Calculated properties

## β-Si<sub>3</sub>N<sub>4</sub>(0001) slab with 6.0 NH<sub>2</sub> and 6.0 NH surface sites per nm², reaction N-H* + N-Mg(C5H5)* → (N)2Mg* + CpH (later ligand exchange; following N-H* + MgCp2 → N-Mg(C5H5)* + CpH; the grafted Mg is bonded to one N and two NH2 of the surface), simulation cell of area 1.50 nm²
transition-state theory on r2SCAN+rVV10 results
remark: this method missed its lab check on barriers; the products lie above the transition state
common logarithm of the barrier-crossing rate coefficient in s⁻¹ at 100 °C: -6.3
common logarithm of the barrier-crossing rate coefficient in s⁻¹ at 200 °C: -2.2
common logarithm of the barrier-crossing rate coefficient in s⁻¹ at 300 °C: 0.4
common logarithm of the barrier-crossing rate coefficient in s⁻¹ at 400 °C: 2.3

## adsorbate-free Pt(111), one impact of a neutral 4 eV Xe atom, incident angle 45° (0° = normal), undeflected path 0.89 Å from one Pt and 1.11 Å from a second, both in the top layer, sample at 0 K, depths referenced to the topmost host atom, negative outward
r2SCAN molecular dynamics results
remark: one trajectory, not a mean
E<sub>kin</sub>,proj(t = 148.4 fs): 1.64 eV
E<sub>kin</sub>,proj(t = 178.4 fs): 1.83 eV
E<sub>kin</sub>,proj(t = 214.4 fs): 2.22 eV
E<sub>kin</sub>,proj(t = 250.4 fs): 2.31 eV
E<sub>kin</sub>,proj(t = 322.4 fs): 2.28 eV
E<sub>kin</sub>,proj(t = 358.4 fs): 2.24 eV

## bare Co(0001) slab, surface Co atom (bonded to H and 9 Co, and to C of the adsorbate; level with the adsorbate-free surface's top heavy atom) beside intact adsorbed CoCp2, adsorbate coverage of 1.19 per nm²
PBEsol ΔSCF on r2SCAN+rVV10 geometries results
remark: its lab check passed, but had no case like this; partly dissociated, with a bond stretched by over 18%; its calibration, in a metal, may not carry over; at best metastable, as a reacted form is lower; about the mean of a spin-split line
Co 2p3/2 binding energy (referenced to the Fermi level, calibrated to one measured line): 778.22 eV

## an extra Ir atom in amorphous La2O3, charge -1, mean over cells' lowest sites
r2SCAN results
remark: this method missed its lab check; a learned potential made the glass; charge or spin leaves the guest in some cells; an electronic state is unsure
distance from Ir to its nearest neighbor: 2.05 angstrom

## (In, La)-codoped w-AlN with In on 16.7% and La on 16.7% of cation sites, no applied stress, one quasirandom Al<sub>32</sub>In<sub>8</sub>La<sub>8</sub>N<sub>48</sub> supercell, single-domain homogeneous reversal by way of the h-BN-type structure
HSE06 on r2SCAN+rVV10 geometries results
calculated energy gap (at the transition state): 2.44 eV

## reaction Ir(EtCp)(CO)2* → Ir(EtCp)(CO)* + CO* on Ir(111) precovered with 5.6 CO per nm², A = 1.61 nm²
rev-vdW-DF2 results
Ir–C distance in the transition state, breaking bond: 2.58 angstrom
abs(ν<sub>imag</sub>) at the TS, rigid slab: 68 cm-1
q<sub>ads</sub>(TS), net Bader charge: -0.11 e
ΔE<sub>ZPE</sub>‡ for the forward reaction: -0.04 eV

## gas-phase ligand exchange between Co(TMEDA)Cl<sub>2</sub> and SiH<sub>2</sub>Cl<sub>2</sub> to give CoH(TMEDA)Cl and SiHCl<sub>3</sub>, tmeda: tetramethylethylenediamine
transition-state theory with Eckart tunneling on PBE0-D3(BJ)//ωB97X-D3(BJ) results
remark: not checked against measurements
log10 of the high-pressure-limit rate constant (cm³ molecule⁻¹ s⁻¹) at 100 °C: -24.9
log10 of the high-pressure-limit rate constant (cm³ molecule⁻¹ s⁻¹) at 200 °C: -23.1
log10 of the high-pressure-limit rate constant (cm³ molecule⁻¹ s⁻¹) at 300 °C: -21.9
log10 of the high-pressure-limit rate constant (cm³ molecule⁻¹ s⁻¹) at 400 °C: -21.0

## clean (110) surface of RuAl, C atom (bonded to 3 C and Ru; C-C 1.41 to 1.49 Å, C-Ru 2.28 Å) of intact adsorbed (2,4-dimethylpentadienyl)(ethylcyclopentadienyl)ruthenium, adsorbate coverage of 1.00 per nm²
r2SCAN ΔSCF on r2SCAN+rVV10 geometries results
remark: its lab check passed, but had no case like this; partly dissociated, with a bond stretched by over 18%
C 1s binding energy (referenced to the Fermi level, calibrated to one measured line): 284.75 eV

## Si–O bond rupture in Si(OH)<sub>3</sub>-OH on reaction with H<sub>3</sub>PO<sub>4</sub> in aqueous medium, extra explicit waters: 6, etchant: 1 M, mechanism: associative
LC-ωPBE-D3(BJ)/SMD//B3LYP-D4 results
remark: this method missed its lab check
reactant-complex free energy at 25 °C, referenced to the free reactants: 25.9 kJ mol⁻¹
G<sub>rel</sub> of the 1st TS (forming Si–O bond, 25 °C, zero at separated reactants): 65.4 kJ mol⁻¹
Gibbs free energy of the first intermediate (adduct) relative to the separated reactants at 25 °C: 55.4 kJ mol⁻¹
ΔG‡(TS2, H transfer) measured from the separated reactants at 25 °C: 61.8 kJ mol⁻¹
ΔG(IM2) relative to isolated reactants (adduct, T = 25 °C): 53.3 kJ mol⁻¹
TS3 free energy vs. free reactants (Si-O bond rupture, 25 °C): 65.6 kJ mol⁻¹

## cobalt aluminide in Pm-3m, no. 221, pure shear stress on the (123) plane in the [-1-11] direction
r2SCAN results
relative volume change at 1.4% shear strain: 0.0 %
relative volume change at 3.5% shear strain: 0.1 %
relative volume change at 7% shear strain: 0.3 %
relative volume change at 10.5% shear strain: 0.6 %
relative volume change at 14% shear strain: 1.0 %
relative volume change at 17.5% shear strain: 1.4 %

## monoclinic gallium oxide, sulfur dopant on an oxygen site neighboring a lithium dopant on a gallium site (SO–LiGa), charge: -1 e, spin: 1/2, sites: Ga (CN 4, avg. Ga–O 1.84 Å) and O (CN 3, avg. O–Ga 1.91 Å), point group: ~Cs
PBEsol on HSE06 geometries results
remark: this charge is never the stable one
total gallium spin population: 0.01 electrons
total lithium spin population: 0.01 electrons
total oxygen spin population: 0.37 electrons
total sulfur spin population: 0.62 electrons

## the gas-phase dissociative ionization e⁻ + BMe2(SiMe3) → BMe2⁺ + SiMe3 + 2 e⁻
ωB97M-V//ωB97X-D3(BJ) results
remark: not checked against measurements
thermochemical threshold at 0 K: 9.58 eV